DFT results

[r²SCAN ΔSCF on r²SCAN+rVV10 geometries] α-cristobalite SiO2(101) with 4.9 single silanols per nm², O atom (in C3H11AlNO3; bonded to 2 O) of the adsorbed product of the step O-AlH2(NMe3)* + O3 → O-AlH(NMe3)(OOOH)* (earlier: AlH3(NMe3) binds at O-H and loses H as H2), coverage 0.61 per nm² (remark: not checked against measurements; the product may have lower forms): initial-state part of the O 1s shift (relative to O bonded to 2 O in gaseous O3) = -3.83 eV
[r²SCAN ΔSCF on r²SCAN+rVV10 geometries] bare β-Ga2O3(010), O atom (bonded to C; O-C 1.13 Å) of intact adsorbed Mo(CO)6, coverage 0.73 per nm² (remark: not checked against measurements; the surface is metastable, as it has a lower form): initial-state part of the O 1s shift (relative to O bonded to C in gaseous hexacarbonylmolybdenum) = 1.56 eV
[r²SCAN ΔSCF on r²SCAN+rVV10 geometries] Br/Si(100)-(2×1) (1 ML, one Br per dimer atom), O atom (in Cl2MoO2; bonded to Mo) of reacted MoO2Cl2 (turned into BrCl2MoO2 (with Br from the slab, on Si)), adsorbed at a surface density of 0.85 × 10¹⁴ per cm² (remark: not checked against measurements; other products may be lower): O 1s BE shift, initial-state part (reference: O bonded to Mo in gas-phase MoO2Cl2) = 0.64 eV
[r²SCAN ΔSCF on r²SCAN+rVV10 geometries] pristine (001) facet of m-HfO2, O atom (bonded to Ru) of intact adsorbed RuO4, adsorbed at a surface density of 0.95 × 10¹⁴ per cm² (remark: not checked against measurements; the surface is metastable, as it has a lower form; a bond of the surface opens): O 1s BE shift, initial-state part (reference: O bonded to Ru in gas-phase RuO4) = 0.61 eV